Simulation summary

Crystal & Symmetry & System & Theory & Remark & Result \\
\hline
La$_4$InGe & P2$_1$/m, #11 & - & r2SCAN+SOC & - & density of states within about 0.4 eV of the Fermi energy 1.027 states/eV per atom \\
LaRuIn(10-10) & P-62m, #189 & 12.9 Å film & r2SCAN+SOC & - & work function Φ 2.64 eV \\
Mg$_3$Ga(111) & Pm-3m, #221 & 10.0 Å film & PET-MAD-S 1.6 (machine-learned potential) & - & E$_{surf}$ 0.64 J m⁻² \\
ZrNiCuAl & P-6m2 & (11-20) surface, 4.1 Å film & EAM (force field) & - & E$_{surf}$ 1.49 J m⁻² \\
Cd$_4$SnS$_5$(100) & I4/mmm, #139 & 7.7 Å film & hybrid DFT (HSE06) & - & E$_{vac}$ − E$_{CBM}$ 4.21 eV \\
Nb$_2$VMo & Fm-3m, #225 & neutral Mo$_{\mathrm{V}}$ center, 32-atom cell, from the pure elements & DFT (PBEsol) & - & formation energy -0.40 eV \\
Cr$_8$Rh(101) & I4/mmm, #139 & 5.4 Å film & DFT (r2SCAN) & - & mean nearest-neighbour distance 2.257 Å; z$_{max}$ − z$_{min}$ of the slab's atomic positions 4.071 Å; shortest interatomic distance 2.105 Å \\
SbP & R3m & neutral P vacancy, 32-atom cell & r2SCAN+D3(BJ) & - & average outward displacement of the defect's nearest neighbors -0.161 Å; maximum displacement of a host atom from its unrelaxed position 0.180 Å \\
Hf$_6$N$_2$O & P-31m, #162 & neutral Va$_{\mathrm{N}}$ center, 27-atom cell & hybrid DFT (HSE06) & - & density of states within about 0.4 eV of the Fermi energy 0.407 states/eV per atom \\
YAgS$_2$(001) & P-42$_1$m, #113 & 8.2 Å film & hybrid DFT (HSE06) & - & E$_{vac}$ − E$_{CBM}$ 3.09 eV \\
HfNbTi$_2$O$_8$(010) & Cmmm, #65 & 10.0 Å film & AM05 & doubtful & work function Φ 4.43 eV \\
Ca2Pt3CuAl4 & P-4m2 & neutral Al vacancy (site 1 of 3), 30-atom cell, from the pure elements & r2SCAN+SOC & doubtful: it includes the strain energy of another functional's geometry & formation energy 2.38 eV \\